First-principles data

CrSCl (space group Pmmn)
functional: r2SCAN+rVV10
shear modulus: 29 GPa
Young's modulus: 69 GPa